formula & symmetry & theory & result \\
\hline
Cu$_{4}$LaCa & Immm, #71 & r²SCAN & average volume per atom 20.1 Å³/atom \\
ZnO & F-43m & AMSET without the carriers' screening of phonons (r2SCAN's bands fitted to HSE06's, with spin-orbit coupling) & electron mobility at 900 K (AMSET) 30 cm² V⁻¹ s⁻¹; n-type PF_max at 900 K calculated with AMSET 3.5 μW/(cm K²); AMSET thermopower at n = 10¹⁹ cm⁻³ and T = 900 K -250 μV K⁻¹; ZT at optimal n-type doping (T = 900 K, assumed κ$_{L}$) 0.25; electron mobility μ$_{e}$ at 900 K along the second-highest-mobility axis (AMSET) 30 cm² V⁻¹ s⁻¹; intrinsic electron–polar-phonon scattering rate at 900 K 201.1 per ps \\
MoZnO$_{2}$ & R$\bar{3}$m, #166 & HSE & average volume per atom 11.7 Å³/atom \\
Ga$_{2}$Y & P6/mmm, #191 & r²SCAN & shear modulus 63 GPa; Young's modulus E 151 GPa \\